{"formula": "stannite-type Cu2CoGeSe4", "xc": "r²SCAN shifted to the HSE06 gap", "index of refraction at 589 nm for light polarized perpendicular to the c-axis": 3.41, "refractive index along the c axis at 589 nm": 4.26}
{"formula": "C32H36Br2N4", "sg": "P-1, No. 2", "xc": "r²SCAN+rVV10 shifted to the HSE06 gap", "refractive index at 23° from [001] at a wavelength of 589 nm": 1.56, "index of refraction at 589 nm along a principal axis tilted 35° from a": 1.52, "n (λ = 589 nm, E at 28° to b)": 2.43}
{"formula": "RbLiHfO3", "sg": "Cmcm, No. 63", "xc": "r²SCAN shifted to the HSE06 gap", "refractive index for 589 nm light polarised parallel to the a-axis": 1.89, "refractive index n along [010] at λ = 589 nm": 1.78, "refractive index along the c axis at 589 nm": 1.83}
{"formula": "AgInZrS4", "sg": "Imma", "xc": "r²SCAN shifted to the HSE06 gap", "refractive index for 589 nm light polarised parallel to the a-axis": 3.28, "refractive index n along [010] at λ = 589 nm": 3.40, "refractive index along the c axis at 589 nm": 3.20}
{"formula": "Rb2Al2As2O7", "sg": "P-3m1, No. 164", "xc": "r²SCAN shifted to the HSE06 gap", "index of refraction at 589 nm for light polarized perpendicular to the c-axis": 1.71, "refractive index along the c axis at 589 nm": 1.65}
{"formula": "MgSb2O6 (magnesium antimonate)", "sg": "P42/mnm, No. 136", "lab value": "refractive index = 1.908 (byströmite, at 589 nm, in the basal plane), refractive index = 1.915 (byströmite, at 589 nm, along c)", "xc": "r²SCAN shifted to the HSE06 gap", "index of refraction at 589 nm for light polarized perpendicular to the c-axis": 1.90, "refractive index along the c axis at 589 nm": 1.98}
{"formula": "Sr3Al2Bi4", "sg": "C2/c, No. 15", "xc": "r²SCAN+rVV10 shifted to the HSE06 gap", "refractive index at 19° from [001] at a wavelength of 589 nm": 4.12, "index of refraction at 589 nm along a principal axis tilted 18° from a": 4.58, "refractive index n along [010] at λ = 589 nm": 4.90}
{"formula": "In2NpCl6", "sg": "P42/mnm, No. 136", "xc": "r²SCAN+rVV10 shifted to the HSE06 gap", "index of refraction at 589 nm for light polarized perpendicular to the c-axis": 2.15, "refractive index along the c axis at 589 nm": 2.19}
{"formula": "ZnSnAs2 (zinc tin diarsenide)", "sg": "P-4m2, No. 115", "xc": "r²SCAN+rVV10 shifted to the HSE06 gap", "index of refraction at 589 nm for light polarized perpendicular to the c-axis": 4.15, "refractive index along the c axis at 589 nm": 4.40}
{"formula": "LuOAt", "sg": "P4/nmm, No. 129", "xc": "r²SCAN+rVV10 shifted to the HSE06 gap", "index of refraction at 589 nm for light polarized perpendicular to the c-axis": 2.49, "refractive index along the c axis at 589 nm": 2.27}
{"formula": "C10H8Cl2CoN2", "sg": "P-1, No. 2", "xc": "r²SCAN+rVV10 shifted to the HSE06 gap", "index of refraction at 589 nm along a principal axis tilted 35° from a": 1.63, "n (λ = 589 nm, E at 13° to b)": 1.96, "refractive index at 31° from [001] at a wavelength of 589 nm": 2.05}
{"formula": "C14H13NOS", "sg": "P21, No. 4", "xc": "r²SCAN+rVV10 shifted to the HSE06 gap", "refractive index at 33° from [001] at a wavelength of 589 nm": 1.81, "index of refraction at 589 nm along a principal axis tilted 47° from a": 1.83, "refractive index n along [010] at λ = 589 nm": 1.89}
{"formula": "CaLa2B10O19 (lanthanum calcium borate)", "sg": "C2, No. 5", "xc": "r²SCAN shifted to the HSE06 gap", "refractive index n along [010] at λ = 589 nm": 1.64, "index of refraction at 589 nm along a principal axis tilted 40° from a": 1.65, "refractive index at 41° from [001] at a wavelength of 589 nm": 1.69}
{"formula": "Mg14MnCrO16", "sg": "Pmmm, No. 47", "xc": "r²SCAN+U shifted to the HSE06 gap", "refractive index for 589 nm light polarised parallel to the a-axis": 1.78, "refractive index n along [010] at λ = 589 nm": 1.78, "refractive index along the c axis at 589 nm": 1.76}
{"formula": "Bi3SeCl7", "sg": "P3m1, No. 156", "xc": "r²SCAN+rVV10 shifted to the HSE06 gap", "index of refraction at 589 nm for light polarized perpendicular to the c-axis": 2.39, "refractive index along the c axis at 589 nm": 2.28}
{"formula": "SnB4O7", "sg": "Pmn21", "xc": "r²SCAN shifted to the HSE06 gap", "refractive index for 589 nm light polarised parallel to the a-axis": 1.96, "refractive index n along [010] at λ = 589 nm": 1.94, "refractive index along the c axis at 589 nm": 1.93}
{"formula": "CaMn(SO4)2", "sg": "P-3m1, No. 164", "xc": "r²SCAN+U shifted to the HSE06 gap", "index of refraction at 589 nm for light polarized perpendicular to the c-axis": 1.63, "refractive index along the c axis at 589 nm": 1.65}
{"formula": "Ba2Ca2BiPO", "sg": "I4mm, No. 107", "xc": "r²SCAN+rVV10 shifted to the HSE06 gap", "index of refraction at 589 nm for light polarized perpendicular to the c-axis": 3.09, "refractive index along the c axis at 589 nm": 3.12}
{"formula": "K3CeTm3S8", "sg": "R-3m, No. 166", "xc": "r²SCAN+rVV10 shifted to the HSE06 gap", "index of refraction at 589 nm for light polarized perpendicular to the c-axis": 2.36, "refractive index along the c axis at 589 nm": 2.12}
{"formula": "C15H12O4", "sg": "P21, No. 4", "xc": "r²SCAN+rVV10 shifted to the HSE06 gap", "index of refraction at 589 nm along a principal axis tilted 45° from a": 1.86, "refractive index n along [010] at λ = 589 nm": 1.99, "refractive index at 35° from [001] at a wavelength of 589 nm": 2.04}
{"formula": "BaHgSbH", "sg": "P3m1, No. 156", "xc": "r²SCAN+rVV10 shifted to the HSE06 gap", "index of refraction at 589 nm for light polarized perpendicular to the c-axis": 3.69, "refractive index along the c axis at 589 nm": 3.56}
{"formula": "AcSeI", "sg": "P4/nmm, No. 129", "xc": "r²SCAN+rVV10 shifted to the HSE06 gap", "index of refraction at 589 nm for light polarized perpendicular to the c-axis": 2.43, "refractive index along the c axis at 589 nm": 2.35}
{"formula": "CsAcMnS4", "sg": "P21/m, No. 11", "xc": "r²SCAN+rVV10 shifted to the HSE06 gap", "refractive index at 30° from [001] at a wavelength of 589 nm": 2.45, "n (λ = 589 nm, E at 29° to b)": 2.90, "index of refraction at 589 nm along a principal axis tilted 32° from a": 3.01}
{"formula": "LiTlSrCl4", "sg": "P21/m, No. 11", "xc": "r²SCAN+rVV10 shifted to the HSE06 gap", "refractive index n along [010] at λ = 589 nm": 1.82, "n(589 nm) nearly ⊥ bc": 1.82, "refractive index at 6° from [001] at a wavelength of 589 nm": 1.87}
{"formula": "CaBO2(OH)", "sg": "P21, No. 4", "lab value": "CaBO2(OH) (sibirskite, P21/c): refractive index = 1.643 (at 589 nm, middle principal value)", "xc": "r²SCAN shifted to the HSE06 gap", "index of refraction at 589 nm along a principal axis tilted 25° from a": 1.57, "refractive index at 21° from [001] at a wavelength of 589 nm": 1.63, "refractive index n along [010] at λ = 589 nm": 1.67}
{"formula": "Cu2(HF)2(HF2)F2", "sg": "C2/c", "xc": "r²SCAN shifted to the HSE06 gap", "refractive index n along [010] at λ = 589 nm": 0.95, "index of refraction at 589 nm along a principal axis tilted 8° from a": 1.27, "principal refractive index at 589 nm (axis nearly normal to the ab plane)": 1.45}
{"formula": "NbON (niobium(V) oxynitride)", "sg": "P1, No. 1", "xc": "r²SCAN shifted to the HSE06 gap", "n (λ = 589 nm, E at 39° to b)": 3.07, "index of refraction at 589 nm along a principal axis tilted 38° from a": 3.12, "refractive index at 23° from [001] at a wavelength of 589 nm": 3.36}
{"formula": "Zn4AsPI2", "sg": "I-4", "xc": "r²SCAN+rVV10 shifted to the HSE06 gap", "index of refraction at 589 nm for light polarized perpendicular to the c-axis": 2.77, "refractive index along the c axis at 589 nm": 2.76}
{"formula": "Mo3Te2Se4", "sg": "P-6m2, No. 187", "xc": "r²SCAN+rVV10 shifted to the HSE06 gap", "index of refraction at 589 nm for light polarized perpendicular to the c-axis": 4.51, "refractive index along the c axis at 589 nm": 3.65}
{"formula": "RbNdIn2I6", "sg": "R3, No. 146", "xc": "r²SCAN+rVV10 shifted to the HSE06 gap", "index of refraction at 589 nm for light polarized perpendicular to the c-axis": 2.31, "refractive index along the c axis at 589 nm": 2.23}
{"formula": "Rb2TiPoS2", "sg": "Cmcm, No. 63", "xc": "r²SCAN+rVV10 shifted to the HSE06 gap", "refractive index for 589 nm light polarised parallel to the a-axis": 2.47, "refractive index n along [010] at λ = 589 nm": 3.63, "refractive index along the c axis at 589 nm": 4.67}
{"formula": "C12H14BiBr5N2", "sg": "P21/c, No. 14", "xc": "r²SCAN shifted to the HSE06 gap + spin-orbit coupling", "principal refractive index at 589 nm (axis nearly normal to the ab plane)": 2.06, "refractive index n along [010] at λ = 589 nm": 2.29, "index of refraction at 589 nm along a principal axis tilted 7° from a": 3.08}